Simulation summary

With DFT (PBEsol), we obtain for ordered Mg0.25Zn0.75O (Cmmm) (-2.4% uniaxial strain along [100]) an energy relative to the unstrained structure of 3.940 meV per atom and a longitudinal stress in uniaxial tension (+) or compression (−) of -5.401 GPa.
Calculations on GaAl3P2As2 (Amm2) (+0.8% uniaxial strain along [100]) with r2SCAN-L yield an energy relative to the unstrained structure of 1.663 meV per atom and a longitudinal stress in uniaxial tension (+) or compression (−) of 0.875 GPa.
With MS1, we obtain for Ga2Se2Te (I4_1md) (+3% biaxial strain in the (100) plane) an energy relative to the unstrained structure of 9.624 meV per atom and an average in-plane stress (tensile positive) of 1.463 GPa.
With DFT-LDA, we obtain for WLiRbO4 (I-4) (-3.6% uniaxial strain along [001]) an energy relative to the unstrained structure of 2.953 meV per atom and a longitudinal stress in uniaxial tension (+) or compression (−) of -1.533 GPa.
With hybrid DFT (HSE06), we obtain for In4NAs3 (Amm2) (-2.25% biaxial strain in the (001) plane) an energy relative to the unstrained structure of 6.645 meV per atom and an average in-plane stress (tensile positive) of -1.939 GPa.
With r2SCAN+D3(BJ)-ATM, we obtain for Ga3In2P4Sb (R3m) (+1.6% biaxial strain in the (0001) plane) an energy relative to the unstrained structure of 5.742 meV per atom and an average in-plane stress (tensile positive) of 2.347 GPa.
Calculations on Al3GaAs2PSb (Pm) (+0.5% biaxial strain in the (001) plane) with GFN1-xTB (tight binding) yield an energy relative to the unstrained structure of 0.466 meV per atom and an average in-plane stress (tensile positive) of 0.633 GPa.
With rMS-RPBEl, we obtain for AlInSc2N4 (R-3m) (-1.5% biaxial strain in the (0001) plane) an energy relative to the unstrained structure of 8.280 meV per atom and an average in-plane stress (tensile positive) of -7.686 GPa.
With revTPSS, we obtain for Zn2MgSeTe2 (P3m1) (+3.6% uniaxial strain along [0001], other dimensions held) an energy relative to the unstrained structure of 7.236 meV per atom and a longitudinal stress in uniaxial tension (+) or compression (−) of 2.941 GPa.
With rMS-RPBEl, we obtain for Al2BP2As (P3m1) (-1.5% biaxial strain in the (10-10) plane) an energy relative to the unstrained structure of 5.724 meV per atom and an average in-plane stress (tensile positive) of -3.298 GPa.
With SevenNet-0 (machine-learned potential), we obtain for InAuNiPd (Pmmm) (-3% biaxial strain in the (001) plane) (remark: doubtful: it relaxed to a cell whose proportions differ from the given one's by over 8%) an energy relative to the unstrained structure of 15.20 meV per atom and an average in-plane stress (tensile positive) of -5.549 GPa.
With GFN1-xTB (tight binding), we obtain for silicon (Ia-3) (-1.2% uniaxial strain along [111]) an energy relative to the unstrained structure of 0.913 meV per atom and a longitudinal stress in uniaxial tension (+) or compression (−) of -1.155 GPa.
Calculations on MoSi2-type PdZr2 (I4/mmm) (+1.5% shear strain between [110] and [001]) with PET-MAD-S 1.6 (machine-learned potential) yield an energy relative to the unstrained structure of 0.869 meV per atom and a shear stress of 0.837 GPa.
Calculations on LaHS2 (P2_1/m) (-3% uniaxial strain along [100]) with PBEsol+D3 yield an energy relative to the unstrained structure of 4.468 meV per atom and a longitudinal stress in uniaxial tension (+) or compression (−) of -2.172 GPa.
With SevenNet-l3i5 (machine-learned potential), we obtain for Mg8Cu2AlZn (P422) (-0.5% uniaxial strain along [001]) an energy relative to the unstrained structure of 0.097 meV per atom and a longitudinal stress in uniaxial tension (+) or compression (−) of -0.324 GPa.
Calculations on Ga5InP5Sb (P3m1) (+1.2% biaxial strain in the (0001) plane) with SevenNet-0 (machine-learned potential) yield an energy relative to the unstrained structure of 2.232 meV per atom and an average in-plane stress (tensile positive) of 1.277 GPa.
Calculations on Na4H2O2BrCl (Pm) (-3% uniaxial strain along [010]) with DFT (PBEsol) yield an energy relative to the unstrained structure of 2.711 meV per atom and a longitudinal stress in uniaxial tension (+) or compression (−) of -1.855 GPa.
Calculations on Ga3AlP4 (P-4m2) (+1.5% biaxial strain in the (001) plane) with LAK yield an energy relative to the unstrained structure of 4.967 meV per atom and an average in-plane stress (tensile positive) of 2.385 GPa.
Calculations on dihafnium silicide (I4/mcm) (+2.4% biaxial strain in the (001) plane) with hybrid DFT (HSE06) yield an energy relative to the unstrained structure of 20.08 meV per atom and an average in-plane stress (tensile positive) of 7.012 GPa.
With PET-OMat-S (machine-learned potential), we obtain for GaAlBaB2O7 (R3) (+2.4% uniaxial strain along [11-20]) an energy relative to the unstrained structure of 3.345 meV per atom and a longitudinal stress in uniaxial tension (+) or compression (−) of 2.853 GPa.
Calculations on GaSnCsF6 (P1) (-3.6% uniaxial strain along [001], other dimensions held) with DFT (r2SCAN) (remark: doubtful) yield an energy relative to the unstrained structure of 1.525 meV per atom and a longitudinal stress in uniaxial tension (+) or compression (−) of -0.762 GPa.
With DFT (PBEsol), we obtain for magnesium telluride (F-43m) (-1% uniaxial strain along [001]) an energy relative to the unstrained structure of 0.201 meV per atom and a longitudinal stress in uniaxial tension (+) or compression (−) of -0.189 GPa.
Calculations on Al3NP2 (P-4m2) (+3% uniaxial strain along [001]) with DFT (PBEsol) yield an energy relative to the unstrained structure of 3.485 meV per atom and a longitudinal stress in uniaxial tension (+) or compression (−) of 2.390 GPa.
With DFT (PBEsol), we obtain for VLiF6 (C2/m) (+2.4% uniaxial strain along [001], other dimensions held) an energy relative to the unstrained structure of 0.647 meV per atom and a longitudinal stress in uniaxial tension (+) or compression (−) of 0.748 GPa.